## gaseous Ta(SiH3)Cl3, name: trichloro(silyl)tantalum
ωB97M-V//ωB97X-D3(BJ) results
remark: not checked against measurements
AEA: 2.11 eV